First-principles data

| Crystal | Space group | Theory | Remark | Formation energy from the elements [eV atom⁻¹] |
|---|---|---|---|---|
| Ga3AlAsSb3 | R3m | BLYP+D3 | doubtful: it includes the strain energy of another functional's geometry | -0.32 |
| ordered PtGe₀.₂₅Si₀.₇₅ | R3m | SevenNet-l3i5 (machine-learned potential) | - | -0.49 |